niobium dioxide fluoride [R3m] was studied in DFT-r2SCAN, where its ρ equals 3.22 g/cm^3, its formation energy ΔEcp relative to the most competing phases equals 284 meV atom⁻¹ and its cohesive energy (E_coh) equals 6.06 eV atom⁻¹. Experimentally, NbO2F (Pm-3m) has a density of 4 g/cm³.
Within r²SCAN+rVV10, La2CoTiS5 [P2_1/m] is found to have a V/N of 20.1 Å³ per atom.
Ag2TaSbO6 [Pmn2_1] was studied in r²SCAN+rVV10, where its V/N equals 13.7 Å³ per atom.
W3Mo4Co [Im-3m] was studied in PBEsol+DMFT at 600 K with a fixed double counting, where its magnetic-ion character at the poorer band edge in DMFT, set to 0 if gapless or if a wide band determines the gap equals 0.00 %.
Mg5Si [P4/nmm] was studied in DFT-r2SCAN, where its heat of formation equals -0.06 eV atom⁻¹.
LiBeSc5V2N8 [P3m1] (double counting: fixed, bands: r2scan, kelvin: 600) was studied in r²SCAN+DMFT at 600 K with a fixed double counting, paramagnetic, where its DMFT spectral gap in the paramagnetic state equals 0.0 eV, its maximum persistent local magnetic moment along one axis in the paramagnetic state (DMFT) equals 1.15 μ_B and its largest instantaneous local magnetic moment along one axis from DMFT equals 2.02 μ_B.
Within r²SCAN+U, Na2AgCoF7 [C2/c] is found to have a ρ of 3.88 g/cm^3.
Au4PCl [P-1] was studied in r²SCAN+rVV10, where its ρ equals 11.89 g/cm^3, its formation energy ΔEcp relative to the most competing phases equals 49 meV atom⁻¹, its cohesive energy (E_coh) equals 3.52 eV atom⁻¹ and its density of states at the Fermi level equals 0.22 per eV per atom.